Calculated properties

formula	symmetry	method	remark	magnetic moment [μB per atom]
Hf5MnGa3	P63/mcm, no. 193	r2SCAN	the magnetic order is undecided	0.01
Li2AuAl	F-43m, no. 216	r2SCAN	-	0.00
W3Se4S2	Cmcm, no. 63	HSE06+D3	-	0.00
V5S8 (pentavanadium octasulfide)	C2/m, no. 12	r2SCAN	-	0.00
CaY2O4	Fd-3m	r2SCAN	-	0.00
Cu12Ni2SiTe12	P1, no. 1	PBEsol	-	0.00
Tl3Ga5O12	Ia-3d, no. 230	r2SCAN	-	0.00
GdSnTaO6	P21/c, no. 14	r2SCAN	-	0.00
Y2V2Si3O12	I41/acd, no. 142	r²SCAN+U+rVV10	-	0.00
CaAl2GeO6	P-1, no. 2	r2SCAN	-	0.00
Rh3Pt4As10P4	P21/c, no. 14	r2SCAN	-	0.00
NiHf3S6	P21/m, no. 11	r2SCAN	-	0.00
AuBe5-type ZrNi5	F-43m	r2SCAN	-	0.26
Ca3Ga3TaSi2O14 (calcium tantalum gallium silicate)	P321, no. 150	r²SCANh	-	0.00
Y4CuZn3	Im-3m, no. 229	r2SCAN	-	0.00
Ca2Ag2InV3O12	Cc, no. 9	r2SCAN	-	0.00
EuAg15BeAl7B8O32	P1	r2SCAN	the magnetic order is undecided	0.10
ScCoGe	P-62m, no. 189	r2SCAN	the magnetic order is undecided	0.00
ordered IrSb0.5P1.5	P21, no. 4	r²SCAN+rVV10	-	0.00
Cs3Sr2Ta3O10	P21/m, no. 11	r²SCAN+rVV10	-	0.00
Tl2WO6	P212121, no. 19	HSE06	-	0.00
Sn3Ta7O20	C2/c, no. 15	PBEsol	-	0.00
La11Se	P4/nmm, no. 129	r²SCAN+rVV10	-	0.01
Cu2S (dicopper sulfide)	P6322, no. 182	r2SCAN	-	0.00